## an interstitial N2 molecule in amorphous In-Ga-Zn oxide (In:Ga:Zn = 1:4:1)
HSE06 (relaxed in HSE06) results
remark: a learned potential made the glass; not checked against measurements; a lower hop is often missed; one hop doesn't show how mobile it is; the sites that gave a value needn't be typical
standard deviation σ over sites neighbouring voids of the smallest energy barrier for N₂ to reach another site in one jump in the 0 charge state: 0.79 eV